## Fe7Al3 (P4/mmm)
r2SCAN results
mean atomic volume: 12.3 Å³ per atom

## SrNi4O8 (R-3m)
r2SCAN+U results
net spin moment: 0.00 Bohr magnetons per atom

## V2TcRu (Fm-3m), (111) surface
r2SCAN results
surface energy per unit area: 3.08 J m⁻²

## Na4MnO4 (P-1, triclinic)
r2SCAN results
mass density: 2.96 g/cm3
energy relative to the most stable decomposition products: 17 meV per atom
cohesion energy: 3.87 eV per atom

## Fr3As2Cl9 (Pnma, orthorhombic)
r2SCAN results
enthalpy of formation: -1.49 eV per atom

## BaZn(CO3)2 (R-3, rhombohedral)
r2SCAN+rVV10 results
net spin moment: 0.00 Bohr magnetons per atom

## Sc2Mg2Pd (I4/mmm, tetragonal)
r2SCAN results
mass density: 3.85 g/cm3
energy relative to the most stable decomposition products: 22 meV per atom
cohesion energy: 3.50 eV per atom
density of states at the Fermi energy: 0.46 per eV per atom

## CaLaPd4Si4 (P4/mmm)
r2SCAN results
enthalpy of formation: -0.88 eV per atom

## Cd2TeS (Pmc2_1, orthorhombic), neutral Vac_Cd defect, Cd-rich
r2SCAN+rVV10 results
defect formation enthalpy ΔH_f: 2.96 eV

## CaLa4N4 (I4/m, tetragonal)
PBEsol results
mass density: 6.11 g/cm3
energy relative to the most stable decomposition products: 28 meV per atom
density of states at the Fermi energy: 0.28 per eV per atom

## Tl2HfTe3 (P21/m)
r2SCAN results
remark: another defect is cheaper
formation energy E_f of the most favorable swap defect between two different elements: 1.70 eV

## HoIr (Pm-3m, cubic), (110) face
r2SCAN results
surface energy per unit area: 1.60 J m⁻²

## Ag4Hg3Sn2Se9 (P1, triclinic), (101) face
r2SCAN+rVV10 results
surface energy per unit area: 0.37 J m⁻²

## zircon ScVO4, gap: G0W0, wavelength: 589, thickness: 500
r2SCAN with independent particles and G0W0's gap results
spread of the absorption onset energy E_onset between polarisations: 0.03 eV
absorption coefficient at 589 nm: 0.00 per μm
theoretical maximum solar cell efficiency for a film 500 nm thick: 0.0 %
ion-clamped dielectric constant within the independent-particle approximation (IPA): 4.44
Abbe number (ν_d): 29.9

## Mn3Al9Si (P63/mmc)
r2SCAN results
E_surf for the lowest-energy termination of the most easily formed face: 1.36 J m⁻²

## PbSi7N10 (Pc, monoclinic), (001) face
r2SCAN results
remark: may be polar
surface energy per unit area: 2.21 J m⁻²